Calculated properties

According to Ziman's formula (on r2SCAN's electron-phonon coupling, with PBEsol's spin-orbit correction), AsTeSe4 (C2/m) has a rise of the phonon-limited resistivity with temperature at 300 K in r2SCAN, with any correction for spin-orbit coupling of 0.344 % per K.